Calculated properties

Y₆RhZn₅ (space group Cmmm)
functional: DFT (r2SCAN)
mean atoms-in-molecules (AIM) charge on Y: 1.50 e
mean atoms-in-molecules (AIM) charge on Rh: -2.19 e
mean atoms-in-molecules (AIM) charge on Zn: -1.37 e